{"compound": "scission of surface-bound CH₂C(O)CHC(C)O into surface-bound CH₂C(CH)O and CCO on Ru(101̄1)", "method": "rev-vdW-DF2", "remark": "this method missed its lab check", "activation energy (E_a) relative to the adsorbed reactant state [eV]": 1.10}
{"compound": "cleavage of chlorine from surface-bound Al(CH₃)₂Cl₂, with Al(CH₃)₂Cl and Cl both staying adsorbed, on θ-CuAl₂(001) terminated by aluminum", "method": "optB88-vdW//rev-vdW-DF2", "remark": "the same calculation in rev-vdW-DF2 missed its lab check", "activation energy (E_a) relative to the adsorbed reactant state [eV]": 0.18}
{"compound": "SiHF(ads) → SiH(ads) + F(ads) on the Rh(111) surface", "method": "rev-vdW-DF2", "remark": "this method missed its lab check", "activation energy (E_a) relative to the adsorbed reactant state [eV]": 1.13}
{"compound": "the reaction CH3CHCH* → CH3CCH* + H* on Sc/Si-terminated ScSi(010) (axes c < a < b)", "method": "RPBE//rev-vdW-DF2", "remark": "the program warned about an electronic state", "activation energy (E_a) relative to the adsorbed reactant state [eV]": 1.30}
{"compound": "dissociation of adsorbed SiCl₃OH into SiCl₂OH* and Cl* on Si-terminated Mo₃Si(110)", "method": "RPBE//rev-vdW-DF2", "remark": "DFT didn't follow the whole path; the reactant is unbound in this method, so this means little", "activation energy (E_a) relative to the adsorbed reactant state [eV]": 0.45}
{"compound": "N₂H₄(ads) → NH₂NH(ads) + H(ads) on the Ir(111) surface", "method": "r2SCAN+rVV10//rev-vdW-DF2", "remark": "the same calculation in rev-vdW-DF2 missed its lab check", "activation energy (E_a) relative to the adsorbed reactant state [eV]": 0.74, "transition-state energy referenced to the vapour-phase reactant [eV]": -1.26}
{"compound": "the reaction PF2* → PF* + F* on Al/Co-terminated CoAl(110)", "method": "RPBE//rev-vdW-DF2", "activation energy (E_a) relative to the adsorbed reactant state [eV]": 0.33}
{"compound": "the reaction Al(Me-amd)Cl* → AlCl* + Me-amd* on Al/Sc-terminated Al3Sc(111)", "system": "Me-amd: N,N'-dimethylacetamidinate", "method": "r2SCAN+rVV10//rev-vdW-DF2", "remark": "the same calculation in rev-vdW-DF2 missed its lab check", "activation energy (E_a) relative to the adsorbed reactant state [eV]": 0.40}